DFT-r2SCAN run on thorium diffusion along the CSL heterointerface of Ir(111) and Ta-terminated TaN(0001) in the WC structure, coincidence-site match of 16:13 surface cells, θ = 13.9°, TaN strain 2.7%, 2.7% (remark: this method missed its lab check; an idealized interface) finished: migration barrier of the pair of substitutional Th and a vacancy on Ir sites (along [-101]) = 2.66 eV, migration barrier of the pair of substitutional Th and a vacancy on Ir sites (along [1-21]) = 2.66 eV